Calculated properties

antiperovskite Mn3InN, element: N
functional: r2SCAN, initial state alone
mean N 1s core-electron binding energy (CEBE) neglecting final-state effects: 397.57 eV
site-to-site spread (max − min) of N 1s binding energies in the initial-state approximation: 0.00 eV